With DD-r2SCAN, we obtain for a Ti$_\text{C}$ center in diamond (carbon) (lowest-energy configuration for each charge state) a relaxation volume (charge 0) of 11.2 Å³, a slope of the formation energy with tensile biaxial strain in the (001) plane (charge 0) of -586 meV/%, a slope of the formation energy with tensile strain under uniaxial stress along [110] (charge 0, minimum over orientations) of -397 meV/% and a slope of the formation energy with tensile strain under uniaxial stress along [110] (charge 0, maximum over orientations) of -184 meV/%. With r²SCAN, we obtain for a H$_\text{i}$ center in monoclinic hafnium oxide (lowest-energy configuration for each charge state) (remark: not checked against measurements) a relaxation volume (charge -1, Fermi level at the valence band top) of 4.2 Å³, a relaxation volume (charge -1, Fermi level at the conduction band bottom) of 3.3 Å³, a slope of the formation energy with tensile biaxial strain in the (001) plane (charge -1, Fermi level at the valence band top) of -85 meV/% and a slope of the formation energy with tensile strain under uniaxial stress along [100] (charge -1, Fermi level at the valence band top) of -90 meV/%. With r²SCAN, we obtain for vanadium at a substitutional site in molybdenum (Im-3m, No. 229) a relaxation volume (216-site supercell) of -2.5 Å³, a distance from the defect atom to the nearest Mo atom of 2.71 Å and a Bader charge of the V defect atom of 0.75 e. Calculations on Cu$_\text{i}$-C$_\text{Si}$ in alpha-quartz silica (lowest-energy configuration for each charge state) with HSE (remark: not checked against measurements) yield a relaxation volume (charge +1, Fermi level at the valence band top) of -29.3 Å³, a relaxation volume (charge +1, Fermi level at the conduction band bottom) of -12.5 Å³, a slope of the formation energy with tensile biaxial strain in the (001) plane (charge +1, Fermi level at the valence band top) of 94 meV/%, a slope of the formation energy with tensile strain under uniaxial stress along [100] (charge +1, Fermi level at the valence band top, minimum over orientations) of 12 meV/% and a slope of the formation energy with tensile strain under uniaxial stress along [100] (charge +1, Fermi level at the valence band top, maximum over orientations) of 65 meV/%.